Task: estimate the HSE06+D3(BJ) result for C$_{10}$H$_{10}$Cl$_2$HgN$_6$O$_2$ [#2] (under 1.5 GPa).
Answer: calculated smallest valence-to-conduction band gap at the same k-point 3.442 eV

Task: estimate the PBEsol result for MoCo3Pt4 [I4/mmm].
Answer: cell volume per atom 13.4 Å³ per atom

Q: What does r2SCAN give for Ba2AgAu4Sb3 [P-4m2]?
A: The average DOS within approximately ±0.2 eV of the Fermi level is 0.274 states/eV per atom.

Q: What does PBEsol give for ordered Zr$_{0.5}$Ti$_{1.5}$BiP [#156]?
A: The elastic stiffness c33 is 178.3 GPa, the elastic stiffness c44 is 105.5 GPa, the ν$_{VRH}$ is 0.260, the longitudinal acoustic velocity (polycrystalline average) is 5.091 km/s, the polycrystalline shear wave velocity is 2.901 km/s and the Debye temperature derived from elastic moduli is 359.6 K.

Q: What does LAK give for PbCd$_3$SeTe$_3$ [#160]?
A: The hole eff. mass (directional harmonic avg.) is 1.653 m_0.

Q: What does vdW-DF2 give for GeCO4 [I-4]?
A: The CBM effective mass is 0.65 m_0.

Q: What does DSH give for MgNa$_2$SnTe$_4$ [#82]?
A: The calculated smallest valence-to-conduction band gap at the same k-point is 2.685 eV.

Q: What does HSE06 give for MgLa$_2$SiO$_6$ [#148]?
A: The theoretical density is 6.445 g/cc, the average nearest-neighbour interatomic distance is 1.953 Å, the cell parameter a is 5.390 Å, the c is 13.09 Å and the average nearest-neighbor distance at the 6-coordinate Si site is 1.793 Å.